Calculated properties

BaIn2TeSe3 in C2, -2% biaxial strain in the (100) plane; DFT-r2SCAN (remark: without LO-TO splitting); highest zone-center phonon: 232 cm-1
Hf2CrN in P63/mmc; MACE-MPA-0 (machine-learned potential) (remark: not the ground state; without LO-TO splitting); highest zone-center phonon: 391 cm-1
TiTaNi2Si2 in Amm2; DFT-HSE06 (remark: without LO-TO splitting); highest zone-center phonon: 418 cm-1
Cu4Sn in I4/m, +1.6% biaxial strain in the (001) plane; DFT-HSE06 (remark: without LO-TO splitting); highest zone-center phonon: 190 cm-1